Computed values

stishovite (SiO$_{2}$), at 1.5 GPa | PET-MAD-S 1.6 (machine-learned potential) | enthalpy with the Fd-3m phase taken as zero 31.64 meV per atom
anatase TiO2 (I41/amd), at 4.5 GPa | MACE-MPA-0 (machine-learned potential) | enthalpy with the Fd-3m phase taken as zero -400.9 meV per atom